{"formula": "amorphous HfO2", "case": "one Kr atom, at one cell's bottleneck, in a ring of 6 Hf and 6 O atoms, centred 0.78 Å from the nearest atom of the undisturbed glass, closest contact Kr to O 2.44 Å", "xc": "rev-vdW-DF2 on r2SCAN+rVV10 geometries", "remark": "not checked against measurements; a learned potential made the glass; bonds of the glass change; a lower path may be missing", "permeation barrier (highest point on the lowest-barrier path through the glass, relative to the free gas) [eV]": 6.33, "diffusion barrier (highest point on the lowest-barrier path through the glass, relative to the lowest-energy site) [eV]": 4.05}
{"formula": "gaseous GaH3(NMe3)", "case": "name: trihydrido(trimethylamine)gallium", "xc": "r2SCAN-D4//ωB97X-D3(BJ)", "remark": "not checked against measurements; the ion is at best metastable", "vertical detachment energy (VDE) of the anion as a loosely bound fragment complex [eV]": 1.20}
{"formula": "gaseous CHFI", "case": "name: fluoroiodomethyl radical", "xc": "ωB97X-D3(BJ)", "energy of zero-point vibrations [eV]": 0.449}
{"formula": "Si(001)-(2×1):H surface with SB steps of the rebonded type, bare only at the reaction site", "case": "reaction SiH2Cl2(g) → SiHCl2* + H* (dissociative adsorption) at the two atoms of the upper terrace's last dimer (bare Si and bare Si), in-plane supercell area 4.73 nm²", "xc": "HSE06-D3(BJ)//r2SCAN+rVV10 with a ωB97M-V cluster correction", "remark": "not checked against measurements", "binding energy before reaction (negative if bound) [eV]": -0.41, "energy of the product relative to the separated reactants [eV]": -2.50}
{"formula": "hydrogen-terminated 4H-SiC(000-1) with one C-H bond per top-layer C atom", "case": "etch step (*Si)3CH + H2O(g) → (*Si)3C(OH) + H2(g) (H2O replacing H), A_cell = 0.98 nm²", "xc": "HSE06-D3(BJ)//r2SCAN+rVV10 with a CCSD(T) cluster correction", "remark": "not checked against measurements; on the hexagonally stacked one of this polytype's two terraces", "binding energy of the reactant to the surface (negative if bound) [eV]": -0.14, "E_rxn (non-interacting products minus non-interacting reactants) [eV]": 1.54, "reaction energy ΔEr (free reactants to adsorbed products, desorption excluded) [eV]": 1.47, "desorption energy E_des of the volatile product [eV]": 0.06}
{"formula": "C–O pair (neutral atoms, isolated)", "case": "lowest-energy state found, classical scattering from the repulsive branch, as a function of c.m. collision energy", "xc": "scalar-relativistic CCSD(T)", "remark": "not checked against measurements", "transport cross-section σtr at E = 100 eV [Å²]": 1.11, "transport cross-section σtr at E = 300 eV [Å²]": 0.625, "transport cross-section σtr at E = 1000 eV [Å²]": 0.230, "transport cross-section σtr at E = 3000 eV [Å²]": 0.0758}
{"formula": "Cu adatom on fcc Cu(110)", "case": "bulk-truncated surface", "xc": "PBEsol + transition-state theory with r2SCAN vibrations", "remark": "the same calculation in r2SCAN missed its lab check", "log10 D of the defect itself, not weighted by its concentration, in cm²/s at 300 °C across [-110]": -5.1, "decimal logarithm of the surface diffusion product δD_s in cm³/s at 100 °C, across [-110]": -19.9, "decimal logarithm of the surface diffusion product δD_s in cm³/s at 300 °C, across [-110]": -16.2, "decimal logarithm of the surface diffusion product δD_s in cm³/s at 400 °C, across [-110]": -15.2}
{"formula": "the reaction Mo(N(CH3)2)4* + O* → Mo(CH3NCH2)(N(CH3)2)3* + OH* on Mo(111)", "xc": "rev-vdW-DF2", "length of the breaking C-H bond in the transition state [Å]": 1.41, "dTS(H-O), forming bond [Å]": 1.25, "imaginary frequency of the transition state (magnitude, rigid slab) [cm-1]": 1330, "net Bader charge of the adsorbate at the transition state [e]": -1.92, "ΔZPE‡ (forward) [eV]": -0.20}
{"formula": "gas-phase abstraction Pt(CH3)2(cod) + OH → Pt(cyclo[CH2CH2CHCHCH2CHCHCH])(CH3)2 + H2O", "case": "cod: 1,5-cyclooctadiene", "xc": "ωB97X-D3(BJ)", "first reactant's reacting C–H bond length [Å]": 1.11, "Mayer bond order in reactant 1 of the C–H bond involved in the reaction": 0.94, "Hirshfeld charge of Pt in the first reactant [e]": 0.36, "Hirshfeld atomic charge of the carbon at the reaction centre in the first reactant [e]": -0.07}
{"formula": "amorphous InGaZnO4 of low density (4.75 g/cm³)", "case": "In atom (neighbours O at 2.12, 2.13, 2.18 and 2.32 Å; nearest metal Ga at 2.97 Å; 1.69 Å from the defect) with the most spin in its sphere at an O vacancy holding one H (charge 0; as H on metal; the missing O was bonded to 1 In, 1 Ga and 1 Zn; nearest metals In at 1.7 Å, Zn at 2.2 Å, Zn at 3.2 Å, In at 3.4 Å and Ga at 3.4 Å)", "xc": "r2SCAN", "remark": "a learned potential made the glass; this form is never the stable one in HSE06", "s-channel spin population in the atom's projector augmented-wave sphere [electrons]": 0.176, "p component of the local spin magnetization in the PAW sphere [electrons]": 0.097, "d component of the site-projected spin magnetisation (PAW sphere) [electrons]": -0.001}
{"formula": "gaseous GeCl2Br2", "case": "name: dibromodichlorogermane", "xc": "CCSD(T)//ωB97X-D3(BJ)", "vertical IP [eV]": 11.10}
{"formula": "a-TiO2 slab with 4.1 surface OH per nm²", "case": "tetraisopropoxohafnium adsorbed, in-plane cell area 1.46 nm²", "xc": "ωB97M-V//r2SCAN+rVV10", "remark": "not checked against measurements; one patch of a glass that a learned potential made", "molecular E_ads, negative for exothermic adsorption [eV]": -3.09}